First-principles data

formula; symmetry; system; theory; mean outward shift of the defect site's first shell of neighbours [Å]; largest shift of a host atom [Å]
Nb3Se5; P1; neutral Nb vacancy (site 5 of 6), 48-atom cell; r2SCAN meta-GGA; 0.005; 0.167